Task: estimate the r²SCAN+rVV10 result for HfO<sub>2</sub>:(Si,Sn) in the polar Pca2₁ phase, on 3.12% and 3.12% of cation sites respectively (stress-free, one quasi-random Hf30SiSnO64 cell, uniform polarization reversal through the tetragonal structure) (remark: the tetragonal structure is distorted).
Answer: saddle-point volume per cation site 33.34 Å3 and calculated bandgap (at the transition state) 4.55 eV